DFT results

At the CCSD(T)//PBE0-D3(BJ) level, the gas-phase reaction HfCpCl3 → HfCpCl2 + Cl (remark: not checked against measurements) shows an enthalpy of bond dissociation at 298 K of 485.9 kJ mol⁻¹.
At the ωB97X-D3(BJ) level, gaseous MnH(CO)4⁺ (quartet, cation of: tetracarbonylhydridomanganese) (remark: a ground state's spin is unsure) shows a ∠(C–Mn–H)_max of 164 degrees.